Computed values

LDA predicts that the (110) surface of PbSnTe2 (space group P4/mmm) (12.7 Å film) has an electron affinity (EA) of 3.9 eV.
r²SCAN predicts that the (010) surface of In2AlP2Sb (space group Imm2) (8.6 Å film) has a γ_surf of 0.7 J/m².
PBE+D3(BJ) gives a two-dimensional structure of hexagonal gallium telluride (space group P63/mmc) (3 layers) an average nearest-neighbor distance of 2.564 angstrom, a thickness t measured between outermost atomic centres of 21.74 angstrom and an average layer spacing d_avg of 8.360 angstrom.
r²SCAN gives a (110) surface slab of lithium zinc phosphide (LiZnP) (about 14 Å thick, with In for the outermost Li) an electron affinity (EA) of 3.1 eV.
PBEsol predicts that Si substituting for Al (next to 6 Al, 3 Cu and 3 Rh) in RhCu2Al2 (space group R3m) (25% Si) has an electronic density of states near the Fermi level (within about 0.4 eV) of 0.453 states/eV per atom.
PBEsol predicts that the (001) face of iron monoboride (FeB) (space group Pnma) (4.0 Å film) has an electronic density of states near the Fermi level (within about 0.2 eV) of 0.411 states/eV per atom, a spin polarization P close to the Fermi level of -34.14 % and a highest spin moment of any atom of 2.314 μ_B.
PBE predicts that the (11-20) face of KCaCO3F (space group P-6m2) (7.7 Å film) has a γ_surf of 0.4 J/m².
HSE03 gives the (100) surface of In5P2Sb3 (space group Imm2) (4.4 Å film) an electron affinity (EA) of 3.5 eV.